Calculated properties

According to r2SCAN, an In atom (neighbours O at 2.08, 2.10, 2.13, 2.23 and 2.25 Å; nearest metal Ga at 3.21 Å; 2.32 Å from the defect) at an O vacancy (charge +1; the missing O was bonded to 3 In; nearest metals In at 1.8 Å, In at 2.3 Å, In at 2.4 Å, Ga at 2.9 Å and Ga at 3.5 Å) in a-InGaZnO4 (cooling rate 3 K/ps) (remark: not checked against measurements; a learned potential made the glass; it may ionize in a larger cell; this method's Ga and In couplings were 30 to 70% too small in two measured radicals; the isotropic part lacks core polarization; this form is never the stable one in HSE06) has an isotropic hyperfine interaction with the indium-115 nucleus of 312 MHz, a ¹¹⁵In A-tensor principal value (smallest by absolute value) of 302 MHz, a ¹¹⁵In hyperfine coupling tensor principal component (intermediate in magnitude) of 304 MHz and an A_max(¹¹⁵In) (hyperfine principal value of largest magnitude) of 331 MHz.